DFT results

perovskite bismuth indate (No. 33), neutral vacancy on the Bi sublattice, Bi-rich conditions
functional: r²SCAN
formation energy: 5.48 eV

zinc-blende GeSi (No. 216), (111)-oriented surface, Ge-terminated, with Si beneath, from the bulk band edges
functional: r²SCAN
ionization energy: 5.02 eV